Computed values

- ZrO2 [P42/nmc], Fe on Zr's site: DFT-HSE06 (remark: this charge state isn't settled) shortest Fe–O bond length, q = +6 1.74 angstrom, Fe off-site displacement, q = +6 0.82 angstrom, shortest Fe–O bond length, q = +3 1.78 angstrom, Fe off-site displacement, q = +3 0.71 angstrom, shortest Fe–O bond length, q = -1 1.94 angstrom, Fe off-site displacement, q = -1 0.00 angstrom
- ferroelectric lithium metaniobate, Fe substituting for Li (Fe(Li)): DD-RSH-CAM (remark: this charge state isn't settled) shortest Fe–O bond length, q = +1 2.09 angstrom, Fe off-site displacement, q = +1 0.08 angstrom, shortest Fe–O bond length, q = 0 2.07 angstrom, Fe off-site displacement, q = 0 0.09 angstrom, shortest Fe–O bond length, q = -1 2.05 angstrom, Fe off-site displacement, q = -1 0.13 angstrom